Computed values

| compound | symmetry | case | method | remark | result |
|---|---|---|---|---|---|
| Ni6Zn2C(111) surface | Fm-3m | 12.5-Å-thick slab | DFT-r2SCAN | - | WF 5.22 eV |
| RbSbS2 | P-1 | - | TM | doubtful: it includes the strain energy of another functional's geometry | formation enthalpy -0.83 eV per atom |
| Rh4Pt5Zn | P4/mmm | (110) surface, 7.7 Å film | DFT-r2SCAN | - | WF 5.33 eV |
| CrPt5 | Cm | - | DFT-r2SCAN | - | calculated energy band gap 0.00 eV |
| V5Mo3(110) surface | P4/mmm | 6.4-Å-thick slab | r²SCAN+rVV10 | doubtful | DOS within ~0.2 eV of E_F 1.059 states/eV per atom |
| CaCuBi | P4/nmm | - | DFT-HSE06 | - | calculated energy band gap 0.00 eV |
| Zr2O(001) surface | P42/mnm | 9.8-Å-thick slab | vdW-DF3-opt2 | - | WF 3.60 eV |
| AcAlS3 | C2/m | point defect As(S) (next to 2 Al), 1 out of 18 | DFT-HSE06 | doubtful: it includes the strain energy of another functional's geometry | energy of substitution 2.80 eV |
| Pd2NiGe4(11-20) surface | R-3m | 9.6-Å-thick slab | DFT-r2SCAN | - | average distance from each atom to its closest neighbor 2.409 Å; separation of the film's two opposite outermost atomic planes 8.290 Å; minimum atomic pair distance r_min 2.330 Å |
| Cu2SiTe3(010) surface | Fdd2 | 18.7-Å-thick slab | DFT-r2SCAN | doubtful | WF 4.91 eV |
| TaNbMoMn | F-43m | - | SevenNet-0 (machine-learned potential) | without LO-TO splitting | highest Γ-point phonon frequency 154 cm-1 |
| TaNi3 | - | (0001) slab, thickness ≈ 13 Å, Fe substituted for the outermost Ni | DFT-r2SCAN | - | WF 5.36 eV |
| ordered Hf0.875Zr0.125N | P-1 | neutral point defect V(Hf) (site 4 of 4), 32 atoms/cell | r²SCAN+D3(BJ)-ATM | - | DOS within ~0.4 eV of E_F 0.241 states/eV per atom |
| Ba2GaSi3 | Fmmm | neutral point defect Ga(i), 24-atom supercell, referenced to the pure elements | DFT-PBEsol | - | ΔE_f 3.42 eV |
| Sn2HgBi2(100) surface | P-1 | 8.8-Å-thick slab | DFT-PBEsol | - | surface formation energy 0.41 J/m2 |
| ordered In0.5Al1.5BP3 | P3m1 | neutral point defect V(Al) (site 2 of 3), 36-atom supercell, referenced to the pure elements | mBEEF | doubtful: it includes the strain energy of another functional's geometry | ΔE_f 4.82 eV |
| LuNiIn2 | Cmcm | - | DFT-r2SCAN | - | formation enthalpy -0.48 eV per atom |
| ordered Sr0.5Ca0.5InAlSe4 | P422 | - | DFT-r2SCAN | - | effective mass of electrons 0.28 mₑ |
| Bi2Se3(100) surface | P21/m | 7.2-Å-thick slab | HSEsol | - | electron affinity 4.51 eV |
| UCoGa5 | P4/mmm | neutral point defect Co(i), 28 atoms/cell | DFT-PBEsol | - | maximum displacement of a host atom from its unrelaxed position 0.039 Å |
| LaRhSi3 | I4mm | point defect Ga(Si) (5-fold site), 16.7% Ga doping | DFT-PBEsol | - | DOS within ~0.4 eV of E_F 0.326 states/eV per atom |
| Y2ScGa6 | P6/mmm | - | HISS | - | calculated energy band gap 0.00 eV |
| Mn2Ge | P63/mmc | - | DFT-PBEsol | - | DOS within ~0.4 eV of E_F 0.956 states/eV per atom; spin polarization near E_F -12.04 %; maximum site-projected spin moment 2.163 Bohr magnetons |
| Mg2In7(0001) surface | P-31m | 14.6-Å-thick slab | WC | doubtful: it includes the strain energy of another functional's geometry | surface formation energy 0.61 J/m2 |
| Na2Te2AsPO10 | P1 | - | SCAN | - | calculated energy band gap 3.94 eV |
| HfZr2N | Cmc21 | neutral point defect V(Hf), 32-atom supercell, referenced to the pure elements | DFT-PBEsol | - | ΔE_f 3.93 eV |
| ZnAl2SnO6 | R3 | neutral Zn-on-Al antisite (site 2 of 2), 40-atom cell, from the pure elements | DFT-PBEsol | - | ΔE_f 5.94 eV |
| TiW2NbO8(010) surface | Cmmm | 10.3-Å-thick slab | DFT-PBEsol | - | DOS within ~0.2 eV of E_F 0.583 states/eV per atom |
| Mo3Re2S10 | Cm | - | r²SCAN+D3(BJ) | - | DOS within ~0.4 eV of E_F 0.331 states/eV per atom |
| Sc5Ga2N7 | C2/m | - | DFT (LDA) | - | calculated energy band gap 0.59 eV |
| Fe8Si(100) surface | I4/mmm | 10.9-Å-thick slab | DFT-r2SCAN | - | DOS within ~0.2 eV of E_F 0.766 states/eV per atom; spin polarization near E_F -54.57 %; maximum site-projected spin moment 3.057 Bohr magnetons |
| NiCuTe | - | (001) slab, slab thickness of about 12 Å, indexed in the ordered cell, Cu atoms nearest the surface replaced with Ag | MS-PBEl | - | DOS within ~0.2 eV of E_F 0.632 states/eV per atom |